First-principles data

Crystal & Symmetry & Case & Functional & Remark & Result \\
\hline
low-density a-InGaZnO$_{4}$ model with ρ = 5.53 g·cm⁻³ & - & O atom (bonded to 1 In, 1 Ga and 1 Zn; 3.36 Å from the defect) at interstitial H (charge -1; as a hydroxyl; nearest metals Zn at 2.6 Å, In at 2.8 Å, Ga at 2.9 Å, Ga at 2.9 Å and In at 3.1 Å) & HSE06 on r²SCAN geometries & such values missed their lab check; a learned potential made the glass; it may ionize in a larger cell; metals trap two of the electrons, and in HSE06 such forms are almost never as stable as charge +1 & C_Q(¹⁷O) 5.98 MHz \\
bixbyite diindium trioxide & - & pair made of an indium-site vacancy and indium-site zinc (VIn–ZnIn), charge -1, spin 1/2, on the In site with 6 O at a mean 2.18 Å and the In site with 6 O at a mean 2.19 Å, about C1 symmetry, nucleus: O with 4 In at 2.16 to 2.26 Å, 3.62 Å from the atom with the most spin & HSE & - & ¹⁷O A$_{iso}$ -4.80 MHz; axial component of the ¹⁷O hyperfine tensor, (A∥ − A$_{iso}$)/2 -2.76 MHz; ¹⁷O NQCC -1.11 MHz; quadrupolar asymmetry parameter η$_{Q}$ 0.54; spin density integrated over the atom's Voronoi cell 0.014 electrons; spin-up minus spin-down s occupation in the atom's PAW sphere 0.001 electrons \\
clean Pt(111) & - & one impact of a neutral 14.3 eV Xe atom, incident at 45° from the normal, on a line that passes 1.59 Å from Pt at the top and 1.69 Å from Pt at the top, slab at 0 K, at the moment of the greatest force on the projectile & RPBE on r²SCAN geometries & not checked against measurements; one trajectory, not a mean & PE vs. resting slab + distant projectile 5.39 eV \\
zinc-blende GaAs & F-43m & interstitial Ru & HSE & - & d$_{min}$(Ru–Ga), q = +2 2.56 Å; d$_{min}$(Ru–Ga), q = +1 2.53 Å; d$_{min}$(Ru–Ga), q = 0 2.52 Å \\
adsorbed BH$_{2}$ on Mo(110) with preadsorbed B at 23.2 atoms/nm² & - & 1.12 nm² cell & optB88-vdW//rev-vdW-DF2 & the same calculation in rev-vdW-DF2 missed its lab check on clean surfaces; an adsorbed state may be short-lived & ΔE$_{form}$ (ref. BH$_{3}$(g) and H$_{2}$(g)) -1.59 eV; shift in adsorption energy vs. the clean surface (positive if weaker) 0.72 eV \\
methylated a-SiO$_{2}$ slab modeling SiOCH, bearing 2.8 Si-CH$_{3}$ groups and 1.4 OH groups per nm² & - & reaction [C4H10O3P]* + Ru(PhEt)(Et-chd) → [C4H10O3P]Ru(PhEt)* + Et-chd (Ru(PhEt)(Et-chd) = (1-ethyl-1,4-cyclohexadiene)(ethylbenzene)ruthenium) at a full inhibitor layer of butylphosphonic acid (bound by BuPO3H2 + OH* → PC4H10O3* + H2O; 0.7 per nm²), 1.45 nm² cell, gas at 10 Pa & transition-state theory on HSE06-D3(BJ)//r²SCAN+rVV10 & not checked against measurements; from a constrained structure, not a true saddle; one patch of a glass that a learned potential made; the constraint may raise the top; the products lie above the transition state; the slab may have a lower form; with estimated vibrations & log10 of the site-normalized net reaction rate in s⁻¹ at 150 °C, with competing channels neglected -28.7; log10 of the site-normalized net reaction rate in s⁻¹ at 250 °C, with competing channels neglected -23.2; log10 of the site-normalized net reaction rate in s⁻¹ at 350 °C, with competing channels neglected -19.5 \\
Cu & Fm-3m & - & PBEsol on rescaled r²SCAN geometries & not checked against measurements & area-normalized bulk ballistic conductance G$_{bal}$/A along [111] at 300 K 1.12 ×10¹⁵ S/m² \\
one additional N atom incorporated in an amorphous Ta$_{4}$N$_{5}$ matrix & - & in one cell, at the most stable site, with nearby atoms Ta 1.98, Ta 2.04, Ta 2.26, Ta 2.27, Ta 2.33 Å away & r²SCAN & a learned potential made the glass & QTAIM charge on N -1.64 e; approximate partial volume of N 3.9 Å^3; maximum host-atom displacement (Ta atom) 0.34 Å \\
gas-phase dissociation PH(NMe2)⁻ → PH⁻ + NMe2 & - & - & ωB97M-V//ωB97X-D3(BJ) & not checked against measurements & D(0 K) 2.71 eV \\
amorphous mixed oxide of indium, gallium and zinc in the atomic proportions 2:2:1 & - & Ga atom (with a share of the trapped electrons; neighbours O at 1.85, 1.87 and 1.91 Å; nearest metal In at 2.69 Å; 5.87 Å from the defect) at interstitial H (charge -1; as a hydroxyl; nearest metals Zn at 2.5 Å, In at 2.6 Å, In at 2.6 Å, Zn at 2.9 Å and Ga at 3.0 Å) & LAK ΔSCF on r²SCAN geometries & not checked against measurements; a learned potential made the glass; metals trap two of the electrons, and in HSE06 such forms are almost never as stable as charge +1; includes a lasting rearrangement of the glass; without the cell's charged background, about 0.2 eV higher per unit of positive charge & E$_{B}$(Ga 2p) − ⟨E$_{B}$(Ga 2p, defect-free film)⟩ -0.86 eV \\
hydroxylated monoclinic ZrO$_{2}$($\bar{1}$11) facet bearing 4.5 bridging OH groups per square nanometer & - & reaction O-H* + Ru(EtCp)2 → O-Ru(EtCp)* + EtCpH (Ru(EtCp)2 = bis(ethylcyclopentadienyl)ruthenium) at a full inhibitor layer of butanethiol (bound by BuSH + OH* → C4H9S* + H2O; 3.0 per nm²), less one molecule per cell,, 1.33 nm² cell & r²SCAN+rVV10 & not checked against measurements; other bonds change too & energy of the adsorbed products relative to the separated reactants 1.33 eV; reaction energy between isolated reactants and isolated products 1.17 eV \\
aq. H$_{2}$O$_{2}$ oxidation of Ge(SiH$_{3}$)(OH)$_{2}$-SiH$_{3}$ (Ge-Si bond, SiGe cluster model) & - & 6 further explicit waters, etchant at 1 mol/L, multistep oxidation & ωB97M-V/SMD//B3LYP-D4 & this method missed its lab check; ωB97M-V's barriers for Ge and SiGe are far above those from measured etch rates & gas-phase ΔE$_{el}$ part of the activation Gibbs energy at 25 °C 27.6 kJ mol⁻¹; implicit solvation term in ΔG‡ (25 °C) -0.3 kJ mol⁻¹; ZPE contribution to ΔG‡ at 25 °C -2.6 kJ mol⁻¹; thermal enthalpy contribution to the Gibbs free energy of activation at 25 °C -3.2 kJ mol⁻¹; entropic contribution (−TΔS‡) to the Gibbs free energy of activation at 25 °C 60.7 kJ mol⁻¹ \\